First-principles data

compound & space group & case & method & remark & D(E) averaged from about 0.4 eV below to about 0.4 eV above EF [states/eV per atom] \\
\hline
CoNi3Si8 (cobalt nickel silicide) & Cmmm & - & LDA & - & 0.186 \\
anatase IrO2 & I41/amd & - & r2SCAN+D3(BJ)-ATM & - & 0.511 \\
Mo-Ru-Al compound MoRuAl4 & Cmmm & - & r2SCAN+rVV10 & - & 0.810 \\
ordered Al0.25Ga0.75As & Pm-3m & - & LDA & - & 0.482 \\
ZrHf3C2N2 & Pmm2 & - & LDA & - & 0.203 \\
CuO (copper oxide) & P42/mmc & neutral O vacancy (V_O), supercell of 32 atoms & PBE & - & 0.586 \\
TiCoNiSi3 (titanium cobalt nickel silicide) & R3m & vanadium atom occupying a Ti lattice site, -1% biaxial strain in the (0001) plane (indexed on the ordered cell), 1 in 4 & PBE & doubtful & 0.344 \\
Pb2TiNbO6 (lead titanium niobium oxide) & P4/mmm & neutral Pb vacancy (V_Pb), supercell of 30 atoms & PBEsol & doubtful: the average over energy may be far from the value at the Fermi level itself, and can even change the other way & 0.136 \\
Si3C & P-4m2 & Ga atom occupying a Si lattice site (Ga_Si) (next to 2 C), 1-in-24 doping, with +1.2% equibiaxial strain parallel to (001) & GFN1-xTB (tight binding) & - & 0.206 \\
PtCo2Si6 (platinum cobalt silicide) & Immm & neutral interstitial Pt (Pt_i), supercell of 36 atoms & PBE & - & 0.229 \\
TaMo3S8 (tantalum molybdenum sulfide) & P-6m2 & N atom occupying a S lattice site (N_S) (site 1 of 4), N doping level: 3.12% & PBE+D3(BJ) & - & 0.173 \\
Ti-Ni compound Ti3Ni4 & R-3 & Pt atom occupying a Ni lattice site (Pt_Ni) (8-fold site), Pt doping level: 12.5% & r²SCAN & - & 0.814 \\
D022 Al3Nb & I4/mmm & Zn atom occupying an Al lattice site (Zn_Al) (site 2 of 2), 1 out of 27 & PBEsol & doubtful & 0.195 \\
PtCuAl4 & P4/mmm & - & PBE & - & 0.344 \\
HfTiN2 & Pmmn & neutral Hf-on-Ti antisite, 32-atom cell & PBEsol & - & 0.336 \\
RhIrO4 & Cmmm & - & RPBE & - & 0.518 \\